First-principles data

Compound & Space group & System & Functional & Remark & Result \\
\hline
AlIn2N5Sc2 & #160 & on the lattice of Sc2Ga2AlN5 & DFT-PBEsol & without LO-TO splitting & ω_max(Γ) 753 cm⁻¹ \\
Ag3Au2 & #71 & - & TM & - & density of electronic states g(E) within roughly 0.2 eV on either side of the Fermi level 0.255 states/eV per atom \\